Compound  Symmetry  System  Method  Remark  Result
cubic ordered Ga0.25Al0.75P  P-43m  interstitial Ta atom, an ordered alloy  DD-RSH-CAM  a lower state may be missing; this method missed its lab check on levels  zero-phonon transition energy for electron capture by the q = +2 defect 1.25 eV; Franck–Condon relaxation energy on electron trapping by the +2 charge state 0.17 eV; avg. phonon energy (e⁻ capture at q = +2) 35 meV; HR factor S, lower limit (e⁻ capture, charge state +2) 4.9; classical barrier height E_b for radiationless electron capture at defect charge +2 1.69 eV; luminescence peak if a centre of charge +2 captures an electron radiatively 1.08 eV
zinc-blende BN  -  complex formed by a C dopant on a B site and a C dopant on a B site, in its lowest form at each charge  HSE06 hybrid DFT  the pair may not be bound; not checked against measurements  transition level ε(+1/+2) measured from the VBM 4.00 eV; pressure coefficient of ε(+2/+1) − E_V 12 meV/GPa; ∂(E_CBM − ε(+2/+1))/∂P -8 meV/GPa
4H-SiC  -  S dopant on a Si site, 4H polytype, charge -1, spin 1/2, on the quasi-cubic site of Si, about Cs symmetry, nucleus: Si with 4 C at 1.88 to 1.89 Å, 3.47 Å from the atom with the most spin, mean of 2 alike  HSE06 hybrid DFT  rough, as it's sensitive to the k-mesh; the isotropic part lacks core polarization  weakest principal silicon-29 hyperfine coupling -11.3 MHz; intermediate-magnitude principal value of the ²⁹Si hyperfine tensor -11.4 MHz; ²⁹Si HF tensor principal value A_ii (largest in magnitude) -12.0 MHz
(0001) face of wurtzite-structure ZnO after hydroxylation, carrying 5.6 OH bridges per nm²  -  surface Zn atom (bonded to 4 O; 1.3 Å below the adsorbate-free surface's top heavy atom; one of 2 alike) beside the adsorbed product of the step O-H* + Ti(OiPr)4 → O-Ti(OiPr)3* + iPrOH, coverage 0.92 per nm²  r²SCAN on r²SCAN+rVV10 geometries  the slab has an unscreened polarization field; the product may have lower forms  atoms-in-molecules (AIM) charge on Zn in the ground state 1.29 e; Bader charge on Zn in the core-hole state, including the charge of the hole 1.86 e